Simulation summary

Y₂Mn₁₇C₃ [R3, #146] by r2SCAN => magnetisation 0.078 T, spin polarisation at Fermi level 0.0 %
YCoAsH [P4/nmm, #129] by r2SCAN => magnetisation 0.17 T, spin polarisation at Fermi level 18 %
Mn4Fe2GeSi [P-4m2] by r2SCAN => magnetisation 0.32 T, spin polarisation at Fermi level 19 %
Cs₂NpO₂(SO₄)₂ [P2₁/c, #14] by r²SCAN+U => magnetisation 0.043 T
VMn2Rh [P4/mmm] by r2SCAN => magnetisation 0.90 T, spin polarisation at Fermi level 23 %
Cu₆CoSnS₈ [F-43m, #216] by r2SCAN => magnetisation 0.063 T, spin polarisation at Fermi level 15 %
CsGaCrF6 [Imma] by r²SCAN+U => magnetisation 0.33 T
Zr₂Fe₅SiB₂ [Pm, #6] by r2SCAN => magnetisation 0.28 T, spin polarisation at Fermi level -45 %
Ta₄CrRu₃ [P4/mmm, #123] by r2SCAN => magnetisation 0.048 T, spin polarisation at Fermi level 39 %
Mn₃OF₈ [P-1, #2] by r²SCAN+U => magnetisation 0.90 T
AgMnBr₄ [C2/m, #12] by r²SCAN+U+rVV10 => magnetisation 0.29 T, spin polarisation at Fermi level 88 %
Ba₃Sr₇Ca₂ [Cmmm, #65] by r2SCAN => magnetisation 0.022 T, spin polarisation at Fermi level 15 %
Y6MnAl2 [P-62m] by r2SCAN => magnetisation 0.018 T, spin polarisation at Fermi level -43 %
CsYMnBr₆ [P312, #149] by r²SCAN+U+rVV10 => magnetisation 0.17 T
Eu₅V₃O₇S₆ [Pmmn, #59] by r2SCAN => magnetisation 1.20 T, spin polarisation at Fermi level 100 %
Fe₂PdPt [Cmmm, #65] by r2SCAN => magnetisation 1.50 T, spin polarisation at Fermi level -61 %